Simulation summary

According to HSE06 on r²SCAN geometries, an O atom (bonded to 1 In, 1 Ga and 1 Zn; 3.85 Å from the defect) at interstitial H (charge -1; as a hydroxyl; nearest metals Ga at 2.3 Å, Zn at 2.6 Å, In at 2.8 Å, In at 2.8 Å and Zn at 2.9 Å) in low-density amorphous InGaZnO$_{4}$ (5.53 g/cm³) (remark: such values missed their lab check; a learned potential made the glass; it may ionize in a larger cell; metals trap two of the electrons, and in HSE06 such forms are almost never as stable as charge +1; includes a lasting rearrangement of the glass) has a nuclear quadrupole coupling constant C_Q of ¹⁷O of 5.71 MHz.